Q: What does r²SCAN+rVV10//rev-vdW-DF2 give for Mo(PF3)6_ads → Mo(PF3)5_ads + PF3_ads on the Mo(110) slab (areal density of preadsorbed PF3 = 1.7 nm⁻²) (1.75 nm² cell) (remark: the same calculation in rev-vdW-DF2 missed its lab check on clean surfaces' barriers; a lower path, on which other bonds change too, may exist; only an estimate, as no saddle converged; the clean surface's value is doubtful)?
A: The ΔEa,app (covered − clean), with gas-phase reference states is 0.05 eV.

Task: estimate the r²SCAN+rVV10//rev-vdW-DF2 result for the reaction Ru(tmm)(CO)3* → Ru(tmm)(CO)2* + CO* on Ru(10-15) precovered with 8.9 O per nm² (1.69 nm² cell, tmm: trimethylenemethane) (remark: the same calculation in rev-vdW-DF2 missed its lab check on clean surfaces' barriers; the layer has a lower arrangement that the search missed; the barrier may be far too high, as the path may not begin at the reactant's lowest pose; the layer rearranges into a higher form than its reference, and a lower one may exist; the search may have missed a lower arrangement of the layer; the clean surface's value is doubtful).
Answer: ΔEa,app (covered − clean), with gas-phase reference states 2.43 eV